Computed values

compound; case; functional; remark; result
initially unpassivated silicon (111), 2×2 adatom model with rest atoms, after adsorbing 11.7 bromine atoms per nm²; reaction 1/2 Br2(g) → Br(surface), 1.53 nm² cell; HSE06//r2SCAN+rVV10; "r2SCAN+rVV10 missed its lab check on metals; a rebuilt layer, which a real surface needn't reach; this coverage is unstable against its neighbours, or a lower structure was missed"; "mean ΔE_rxn from zero up to this coverage -1.58 eV; ΔEr averaged over the coverage interval starting at 10.4 nm⁻² and ending at this coverage 0.44 eV"
W(110) slab, initially bare, with Br surface coverage of 1.2 atoms per square nanometre; reaction 1/2 Br2(g) → Br(surface), 0.85 nm² cell; rev-vdW-DF2//r2SCAN+rVV10; r2SCAN+rVV10 missed its lab check; mean ΔE_rxn from zero up to this coverage -2.63 eV
GaN(10-10) with 4.1 × 10¹⁴ NH2 cm⁻² replaced by Cl, starting from one NH2 per top Ga and one H per top N; reaction NH2(surface) + HCl(g) → Cl(surface) + NH3(g), 0.99 nm² cell; rev-vdW-DF2//r2SCAN+rVV10; not checked against measurements; "mean ΔE_rxn from zero up to this coverage -1.00 eV; ΔEr averaged over the coverage interval starting at 2.0 nm⁻² and ending at this coverage -0.91 eV"
clean ZrN(100) surface after uptake of 9.5 I atoms/nm²; reaction I(g) → I(surface), 0.84 nm² cell; r2SCAN+rVV10; not checked against measurements; mean ΔE_rxn from zero up to this coverage -2.59 eV
(000-1) face of 4H-SiC with one H on each top C atom, after adsorbing 2.0 HCl units per nm²; reaction HCl(g) → HCl(surface, split or whole), 0.98 nm² cell; rev-vdW-DF2//r2SCAN+rVV10; "r2SCAN+rVV10 missed its lab check on metals; a rebuilt layer, which a real surface needn't reach; on the hexagonally stacked one of this polytype's two terraces"; "mean ΔE_rxn from zero up to this coverage -0.41 eV; ΔEr averaged over the coverage interval starting at 1.0 nm⁻² and ending at this coverage -0.35 eV"
Au(100) slab, initially bare, with H surface coverage of 0.7 atoms per square nanometre; reaction H(g) → H(surface), 1.34 nm² cell; rev-vdW-DF2//r2SCAN+rVV10; r2SCAN+rVV10 missed its lab check; mean ΔE_rxn from zero up to this coverage -2.32 eV
clean In0.5Ga0.5As(110) surface after uptake of 5.5 Cl atoms/nm²; reaction 1/2 Cl2(g) → Cl(surface), 1.46 nm² cell; HSE06//r2SCAN+rVV10; "r2SCAN+rVV10 missed its lab check on metals; a rebuilt layer, which a real surface needn't reach; the alloy is an ordered stand-in"; "mean ΔE_rxn from zero up to this coverage -1.72 eV; ΔEr averaged over the coverage interval starting at 4.1 nm⁻² and ending at this coverage -1.87 eV"
Ag(111) slab, initially bare, with Br surface coverage of 4.6 atoms per square nanometre; reaction 1/2 Br2(g) → Br(surface), 0.86 nm² cell; r2SCAN+rVV10; this method missed its lab check; "mean ΔE_rxn from zero up to this coverage -1.97 eV; ΔEr averaged over the coverage interval starting at 3.5 nm⁻² and ending at this coverage -1.99 eV"